Compound  Space group  Case  Theory  Result
dimagnesium silicide(10-10) surface  P-62m  film 18.2 angstroms in thickness  r2SCAN+rVV10  density of states within about 0.2 eV of the Fermi level 0.183 states/eV per atom
Cd5SSe4  Cm  -  M08-HX  calculated widest gap near the Fermi level 3.994 eV; calculated gap between filled and empty levels 3.994 eV